Within r2SCAN+rVV10 on rescaled r2SCAN geometries, F at a vacancy trap on the W sublattice of trigonal W2C (tungsten semicarbide) (space group #162) (F coordinated by 3 W and 1 C) (remark: not checked against measurements) is found to have a binding energy of interstitial F to the vacancy (positive if they attract, without zero-point energy) of 1.98 eV and a binding energy of interstitial F to the vacancy (positive if they attract, with zero-point energy from r2SCAN) of 1.95 eV.
F at a vacancy trap on the N sublattice of hexagonal VN (vanadium mononitride) (space group #187) (F coordinated by 6 V and 8 N) was studied in r2SCAN+rVV10 on rescaled r2SCAN geometries (remark: not checked against measurements), where its binding energy of interstitial F to the vacancy (positive if they attract, without zero-point energy) equals 5.70 eV and its binding energy of interstitial F to the vacancy (positive if they attract, with zero-point energy from r2SCAN) equals 5.75 eV.